{"formula": "an adlayer of RhCp on Si-terminated MnP-type RhSi(011) (axes b < a < c)", "case": "1.58 nm² cell", "xc": "rev-vdW-DF2", "remark": "not checked against measurements", "adlayer formation energy per adsorbate at 0.6/nm², with bulk Rh, gaseous CH4 and gaseous H2 as reference states [eV]": 4.45, "adlayer formation energy per adsorbate at 1.3/nm², with bulk Rh, gaseous CH4 and gaseous H2 as reference states [eV]": 4.44, "adlayer formation energy per adsorbate at 1.9/nm², with bulk Rh, gaseous CH4 and gaseous H2 as reference states [eV]": 4.43, "adlayer formation energy per adsorbate at 2.5/nm², with bulk Rh, gaseous CH4 and gaseous H2 as reference states [eV]": 4.40, "adlayer formation energy per adsorbate at 3.2/nm², with bulk Rh, gaseous CH4 and gaseous H2 as reference states [eV]": 4.67, "adlayer formation energy per adsorbate at 3.8/nm², with bulk Rh, gaseous CH4 and gaseous H2 as reference states [eV]": 4.96}
{"formula": "gas-phase reaction ZnCl(NHiPr) → ZnCl(NH2) + propene", "xc": "PBE0-D3(BJ)", "remark": "not checked against measurements", "reaction enthalpy at 298 K [kJ/mol]": 74.1, "entropy change of the reaction at 298 K and 1 bar [J/(mol K)]": 170}